| Crystal | Symmetry | Theory | Remark | Result |
|---|---|---|---|---|
| monoclinic InGaTe3 | Cc, monoclinic | an optimally tuned hybrid (PBE-based, with a spin-orbit correction) | - | offset of the lowest direct gap above the band gap, calculated with the optimally tuned hybrid 0.00 eV |
| orthorhombic Cs2ZrO3 | Cmcm, orthorhombic | an optimally tuned hybrid (PBE-based, with a spin-orbit correction) | - | offset of the lowest direct gap above the band gap, calculated with the optimally tuned hybrid 0.00 eV |
| Ti3Sn7O20 | Cmmm | an optimally tuned hybrid (PBE-based, with a spin-orbit correction) | - | offset of the lowest direct gap above the band gap, calculated with the optimally tuned hybrid 0.00 eV |
| tetragonal CuAlSiSe4 | I-4, tetragonal | an optimally tuned hybrid (PBE-based, with a spin-orbit correction) | - | offset of the lowest direct gap above the band gap, calculated with the optimally tuned hybrid 0.00 eV |
| B-type Y2O3 | - | an optimally tuned hybrid (PBE-based, with a spin-orbit correction) | - | offset of the lowest direct gap above the band gap, calculated with the optimally tuned hybrid 0.22 eV |
| rhombohedral PbTi4(PO4)6 | R-3, rhombohedral | an optimally tuned hybrid (PBE-based, with a spin-orbit correction) | - | offset of the lowest direct gap above the band gap, calculated with the optimally tuned hybrid 0.01 eV |
| Ga2AlSb3 | I-4m2 | an optimally tuned hybrid (PBE-based, with a spin-orbit correction) | - | offset of the lowest direct gap above the band gap, calculated with the optimally tuned hybrid 0.00 eV |
| tetragonal AgAlSnS4 | I-4, tetragonal | an optimally tuned hybrid (PBE-based, with a spin-orbit correction) | - | offset of the lowest direct gap above the band gap, calculated with the optimally tuned hybrid 0.09 eV |
| BeCN2 | I-4m2 | an optimally tuned hybrid (PBE-based) | - | offset of the lowest direct gap above the band gap, calculated with the optimally tuned hybrid 0.53 eV; optimally tuned short-range exact-exchange fraction 33.8 %; Wannier function spread (tuning orbital) 1.14 Å² |
| orthorhombic Cu2GeSe2S | Cmc21, orthorhombic | an optimally tuned hybrid (PBE-based, with a spin-orbit correction) | - | offset of the lowest direct gap above the band gap, calculated with the optimally tuned hybrid 0.00 eV |
| orthorhombic K2AgNbS4 | Fddd, orthorhombic | an optimally tuned hybrid (PBE-based, with a spin-orbit correction) | - | offset of the lowest direct gap above the band gap, calculated with the optimally tuned hybrid 0.00 eV |
| TiO(SO4) | Pnma | an optimally tuned hybrid (PBE-based) | - | offset of the lowest direct gap above the band gap, calculated with the optimally tuned hybrid 0.00 eV; optimally tuned short-range exact-exchange fraction 20.5 %; Wannier function spread (tuning orbital) 1.12 Å² |
| Cd3Zn2TeSe4 | Imm2 | an optimally tuned hybrid (PBE-based, with a spin-orbit correction) | - | offset of the lowest direct gap above the band gap, calculated with the optimally tuned hybrid 0.00 eV |
| defect chalcopyrite ZnGa2Te4 | - | an optimally tuned hybrid (PBE-based, with a spin-orbit correction) | - | offset of the lowest direct gap above the band gap, calculated with the optimally tuned hybrid 0.19 eV |
| rhombohedral LiAgF2 | R-3m, rhombohedral | an optimally tuned hybrid (PBE-based, with a spin-orbit correction) | - | offset of the lowest direct gap above the band gap, calculated with the optimally tuned hybrid 1.70 eV |
| stibnite Sb2S3 | Pnma, orthorhombic | an optimally tuned hybrid (PBE-based, with a spin-orbit correction) | - | offset of the lowest direct gap above the band gap, calculated with the optimally tuned hybrid 0.11 eV |
| Cu2MgSiSeS3 | Pmn21 | an optimally tuned hybrid (PBE-based, with a spin-orbit correction) | - | offset of the lowest direct gap above the band gap, calculated with the optimally tuned hybrid 0.04 eV |
| monoclinic InAlTe3 | Cc, monoclinic | an optimally tuned hybrid (PBE-based, with a spin-orbit correction) | - | offset of the lowest direct gap above the band gap, calculated with the optimally tuned hybrid 0.07 eV |
| zircon-type ScVO4 | I41/amd | an optimally tuned hybrid (PBE-based) | - | offset of the lowest direct gap above the band gap, calculated with the optimally tuned hybrid 0.00 eV; optimally tuned short-range exact-exchange fraction 21.4 %; Wannier function spread (tuning orbital) 1.10 Å² |
| orthorhombic GeAsSe | Pnna, orthorhombic | an optimally tuned hybrid (PBE-based, with a spin-orbit correction) | - | offset of the lowest direct gap above the band gap, calculated with the optimally tuned hybrid 0.12 eV |
| cubic BeO | F-43m, cubic | an optimally tuned hybrid (PBE-based) | - | offset of the lowest direct gap above the band gap, calculated with the optimally tuned hybrid 0.85 eV; optimally tuned short-range exact-exchange fraction 36.6 %; Wannier function spread (tuning orbital) 0.81 Å² |
| rock-salt CaTe | Fm-3m, cubic | an optimally tuned hybrid (PBE-based, with a spin-orbit correction) | - | offset of the lowest direct gap above the band gap, calculated with the optimally tuned hybrid 1.33 eV |
| rhombohedral NaTbSe2 | R-3m, rhombohedral | an optimally tuned hybrid (PBE-based) | 4f levels left out | offset of the lowest direct gap above the band gap, calculated with the optimally tuned hybrid 1.03 eV; optimally tuned short-range exact-exchange fraction 37.6 %; Wannier function spread (tuning orbital) 2.53 Å² |
| orthorhombic Rb2AgTaS4 | Fddd, orthorhombic | an optimally tuned hybrid (PBE-based, with a spin-orbit correction) | - | offset of the lowest direct gap above the band gap, calculated with the optimally tuned hybrid 0.00 eV |
| calcium ferrite-type CaAl2O4 | - | an optimally tuned hybrid (PBE-based) | - | offset of the lowest direct gap above the band gap, calculated with the optimally tuned hybrid 0.00 eV; optimally tuned short-range exact-exchange fraction 32.6 %; Wannier function spread (tuning orbital) 0.97 Å² |
| PbW2O8 | P2/c | an optimally tuned hybrid (PBE-based, with a spin-orbit correction) | - | offset of the lowest direct gap above the band gap, calculated with the optimally tuned hybrid 0.10 eV |
| SrCa4O5 | C2/m | an optimally tuned hybrid (PBE-based, with a spin-orbit correction) | - | offset of the lowest direct gap above the band gap, calculated with the optimally tuned hybrid 0.33 eV |
| orthorhombic YInTe3 | Ama2, orthorhombic | an optimally tuned hybrid (PBE-based, with a spin-orbit correction) | - | offset of the lowest direct gap above the band gap, calculated with the optimally tuned hybrid 0.06 eV |
| rhombohedral CdInPSe | R3m, rhombohedral | an optimally tuned hybrid (PBE-based, with a spin-orbit correction) | - | offset of the lowest direct gap above the band gap, calculated with the optimally tuned hybrid 0.00 eV |
| Tl2CdTe2 | Ibam | an optimally tuned hybrid (PBE-based, with a spin-orbit correction) | - | offset of the lowest direct gap above the band gap, calculated with the optimally tuned hybrid 0.05 eV |
| ZnAl2O4 spinel | Fd-3m, cubic | an optimally tuned hybrid (PBE-based, with a spin-orbit correction) | - | offset of the lowest direct gap above the band gap, calculated with the optimally tuned hybrid 0.00 eV |
| orthorhombic ZnSiN2 | - | an optimally tuned hybrid (PBE-based, with a spin-orbit correction) | - | offset of the lowest direct gap above the band gap, calculated with the optimally tuned hybrid 0.31 eV |